First-principles data

CoHfSi (No. 129) was studied in DFT (PBEsol), where its volume per atom equals 14 Å³/atom. Within HSE06 hybrid DFT, Ni4Ru8VTi3 (No. 139) is found to have a volume per atom of 13 Å³/atom. Zn4Au4La2MgLi (No. 12) was studied in DFT (PBEsol), where its volume per atom equals 19 Å³/atom. Zn5MgCa8 (No. 38) was studied in DFT (PBEsol), where its volume per atom equals 27 Å³/atom. Within DFT (PBEsol), V8N (No. 136) is found to have a volume per atom of 12 Å³/atom. MoWAu4 (Amm2) was studied in EAM (force field), where its volume per atom equals 17 Å³/atom. TaTi2Sb (No. 123) was studied in DFT (PBEsol), where its volume per atom equals 18 Å³/atom. MgMn2F6 (R-3) was studied in r2SCAN+rVV10, where its volume per atom equals 14 Å³/atom. Within rev-vdW-DF2, SnZrHf2Se7S (No. 8) is found to have a volume per atom of 26 Å³/atom. Cd2MgZn5Te8 (Cm) was studied in r2SCAN meta-GGA, where its volume per atom equals 31 Å³/atom. Within PET-OMat-S (machine-learned potential), KSrRhH6 (F-43m) is found to have a volume per atom of 13 Å³/atom. Within SevenNet-l3i5 (machine-learned potential), Nb3S (Pm-3n) is found to have a volume per atom of 16 Å³/atom. Zn3Hg2S5 (No. 44) was studied in Stillinger-Weber (force field), where its volume per atom equals 22 Å³/atom. Within SevenNet-0 (machine-learned potential), Li12As2BiP (No. 44) is found to have a volume per atom of 17 Å³/atom. Ru2SnHfBa4O12 (No. 166) was studied in r2SCAN meta-GGA, where its volume per atom equals 14 Å³/atom. SiSTe (P21/c) was studied in r2SCAN+D3(BJ), where its volume per atom equals 29 Å³/atom.